PBEsol+D3(BJ)-ATM predicts that a (110)-oriented B3 AlAs surface (thickness t = 16.2 Å) has a surface energy of 1.1 J/m2.
SevenNet-l3i5 (machine-learned potential) gives a (11$\bar{2}$0)-oriented 3R-LaCuO$_2$ surface (thickness t = 9.5 Å) a surface energy of 0.7 J/m2.
PBE predicts that Co$_4$HfZrSi$_4$ [Cmmm] has a bulk modulus of 188 GPa.
mBJ gives Rb$_3$B$_2$Ta$_3$O$_{12}$ [P$\bar{6}$2m] a mean electron mass of 0.72 m_e.
r²SCAN gives a (11$\bar{2}$0)-oriented ordered Mg$_{0.5}$Zn$_{0.5}$Te surface [P3m1] (thickness t = 4.4 Å) an ionization energy of 6.1 eV.
r2SCAN+rVV10 gives Mo-site Cr (4-fold site) in Mo$_5$B$_2$Si (T2) (5% Cr substitution) a density of states within about 0.4 eV of the Fermi level of 0.602 states/eV per atom.
PET-OMat-S (machine-learned potential) predicts that Ba-site Sr (site 1 of 2) in Ba$_3$HfZr$_2$O$_9$ [P4/mmm] (1/6 substitution) has a substitution energy of 0.1 eV.
LDA gives SrCaVTaO$_6$ [Pmmm] a density of states within about 0.4 eV of the Fermi level of 0.267 states/eV per atom, a spin polarisation near the Fermi level of 49.68 % and a largest spin moment on one atom of 1.453 μB.